First-principles data

## hydroxylated m-ZrO2(-111) surface bearing 2.3 terminal and 2.3 bridging OH plus 2.3 H2O per nm², reaction O-H* + Sn(NMe2)4 → O-Sn(NMe2)3* + HNMe2 (first ligand exchange), surface cell area 1.33 nm²
ωB97M-V//r2SCAN+rVV10 results
remark: r2SCAN+rVV10 missed its lab check on barriers; a barrierless path may exist; a lower path may exist; the path ends above the lowest product, and the step's own rise may be far lower
maximum uphill energy along the full pathway through desorption, from any state to any later one: 1.05 eV

## cubic GaAs, Ga-N pair (Ga_As–N_As), charge +1, spin 1/2, about C1 symmetry, nucleus: As with 4 Ga at 2.44 to 2.46 Å, 4.06 Å from the atom with the most spin
r2SCAN on HSE06 geometries results
remark: the isotropic part lacks core polarization; in a test radical the isotropic part was over 25% off the all-electron value
⁷⁵As isotropic hyperfine coupling constant a_iso: 28.2 MHz
axial hyperfine interaction parameter b for ⁷⁵As (where A∥ = a + 2b): 13.6 MHz

## the aqueous cleavage of the Si-N bond of Si(CH3)(NH2)2-NHSiH3 (a cluster model of SiCN) by H2PO4⁻, 3 further explicit waters, etchant at 1 mol/L, associative path
ωB97M-V/C-PCM//B3LYP-D4 results
remark: this method missed its lab check
G(reactant complex) − G(separated reactants) at 25 °C: 28.2 kJ mol⁻¹
ΔG of TS1 for Si-O bond formation at 25 °C with respect to the separate reactants: 35.9 kJ mol⁻¹
ΔG of the first intermediate (adduct) vs. separated reactants at 25 °C: -6.4 kJ mol⁻¹
ΔG(separated reactants → TS2) at 25 °C (H transfer): 20.1 kJ mol⁻¹
Gibbs free energy of the second intermediate (adduct) relative to the separated reactants at 25 °C: 12.4 kJ mol⁻¹
G(TS3, Si-N breaking) − ΣG(isolated reactants) at 25 °C: 30.1 kJ mol⁻¹

## Rh(EtCp)(chd) adsorbed on Rh(111) precovered with 7.6 CO per nm², 1.57 nm² cell, chd: 1,3-cyclohexadiene
r2SCAN+rVV10//rev-vdW-DF2 results
remark: the same calculation in rev-vdW-DF2 missed its lab check on clean surfaces; the slab's lower magnetic state isn't used
adsorption energy, with more negative values meaning stronger binding: -2.68 eV
adsorption energy relative to that on the clean surface (positive = destabilized): -0.76 eV

## β-ZrF4(-111), reaction Zr* + 4 F* + 2 Ga(NMe2)3(g) → Zr vacancy + ZrF2(NMe2)2(g) + 2 GaF(NMe2)2(g) at a top Zr atom (originally bonded to 6 F), 1.80 nm² cell
HSE06-D3(BJ)//r2SCAN+rVV10 results
remark: r2SCAN+rVV10 missed its lab check on which materials etch
overall reaction energy per removed atom: 3.24 eV

## a free-standing (111) film of 6 cation layers cut from polar orthorhombic (Pca21) ZrO2, polar axis c, with 1 × (OH⁻ added on the positive face and H⁺ added on the negative face), doped with 1 Si for Zr per 46 Å² cell, dopants in the outermost cation layer at the polarization's positive face
r2SCAN+rVV10 results
remark: not checked against measurements; sensitive to the arrangement of H; the k-mesh can miss a band edge
ionization energy (IE) of the surface toward which the polarization points: 7.04 eV
ionization potential of the negatively polarized surface: 6.31 eV
electron affinity of the positive polar surface: 2.90 eV
E_vac − E_CBM at the negative polar face: 2.18 eV
theoretical electronic band gap (counting any surface states): 4.14 eV

## α-Al2O3 (R-3c), Tc on the Al site (Tc_Al), net spin moment: 2 μB for charge 0, 1 μB for charge -1
DD-r2SCAN results
acceptor ionization energy (0/-1): 6.55 eV
(0/-1) acceptor level below the conduction band: 3.60 eV

## bilayer of H-WSeTe (Se-W-Te from the bottom) on H-WSeTe (Te-W-Se from the bottom) midway between AbA BcB and AbA CaC stacking, stacking notation starts at the bottom, capitals mark anions
r2SCAN+rVV10 results
remark: not checked against measurements
energy measured from that of the AbA BcB registry: 17.41 meV per unit cell
vdW gap d_vdW (atomic plane to atomic plane): 3.314 angstrom

## NbSi2 (niobium silicide) (P6222), freestanding [2-1-10]-oriented nanowire, 1.18 nm in diameter,, 36 atoms per unit cell, composition Nb12Si24
DFT (r2SCAN) results
remark: partly reconstructed from the ideal cut; magnetic here, unlike the bulk, perhaps spuriously
average bond length change upon relaxation from the ideal cut: -1.0 %
greatest width of the nanowire between atomic centres: 11.7 angstrom

## AlN(10-10) surface with each top-layer Al capped by one NH2 and each top-layer N by one H, band of the N-H stretch of hydrogen-bonded NH2 bonded to Al (one mode per cell) at the reacting site before the step N-H* + N-Hf(NH2)3* → (N)2Hf(NH2)2* + NH3 (earlier: HfCl4 binds at N-H and loses Cl as HCl, then NH3 replaces the grafted group's Cl with NH2, releasing HCl (three times)), 0.9 nm² supercell
r2SCAN+rVV10 results
remark: not checked against measurements
IR intensity per cell with the field normal to the surface: 0.5 km/mol

## the aqueous cleavage of the Si-N bond of SiF3-NHSiH3 (a cluster model of silicon nitride) by water, 4 further explicit waters, in pure water, associative path
LC-ωPBE-D3(BJ)/SMD//B3LYP-D4 results
remark: this method missed its lab check; in ωB97M-V/SMD it lies below a neighboring minimum, so is no barrier from that side
ΔG(separated reactants → TS2) at 25 °C (H transfer): 3.4 kJ mol⁻¹

## chlorine-terminated silicon (100) in the 2×1 reconstruction (one Cl at each end of every dimer), one impact of a neutral 50 eV Ar atom, incident at 30° from the normal, on a line that passes 1.64 Å from Cl 1.9 Å above the top and 1.67 Å from Si at the top, slab at 0 K, at the moment of the greatest force on the projectile
r2SCAN+rVV10 on r2SCAN geometries results
remark: not checked against measurements; one trajectory, not a mean
E_pot relative to the resting slab plus the isolated projectile: 22.73 eV

## a bilayer of SnSSe (Se-Sn-S from the bottom) on SnSSe (S-Sn-Se from the bottom) with its upper layer shifted 5/12 of the cell's long diagonal from AbC CaB stacking, sites lettered from the bottom, anions in capitals, AbC AbC is at 1/3
r2SCAN+rVV10 results
remark: not checked against measurements
energy difference ΔE from the AbC AbC configuration: 9.96 meV per unit cell
vdW gap d_vdW (atomic plane to atomic plane): 3.256 angstrom

## an O vacancy with 2 N in place of 2 O beside it near the interface of amorphous Al2O3 on β-Ga2O3(-201), 1.1 Å into the β-Ga2O3 from interface 1
TASK results
remark: one site in one model; shallow levels aren't counted; involves a charge at which two N have bonded as N2 or its anion; the defect moves or rebonds away from this site; includes a wider rearrangement of the stack; a broken-symmetry spin state
lowest-formation-energy charge state, EF at VBM of β-Ga2O3: 6 e
most stable charge state q with Fermi level at the conduction-band minimum of β-Ga2O3: -2 e

## solid Cr(C11H12O)(CO)3 (C11H12O has SMILES C=C(C)C1Cc2ccccc2O1), crystal of discrete molecules, P43212, 8 f.u. per primitive cell
rev-vdW-DF2 results
volumetric mass density: 1.558 g/cm3
lattice constant a: 8.295 Å
lattice constant c: 36.723 Å

## Pd2Si (palladium silicide) (P-62m), vacancy-mediated Ta diffusion, Pd-site species + V_Pd pair, chemical-potential range cut off by elemental precipitation or spontaneous vacancies, stability against other compounds not imposed
DFT (r2SCAN) results
remark: this method missed its lab check; diffusion in real samples may be far faster
diffusion activation energy at the equilibrium vacancy concentration under Pd-rich conditions: 3.12 eV
diffusion activation energy at the equilibrium vacancy concentration under Si-rich conditions: 2.09 eV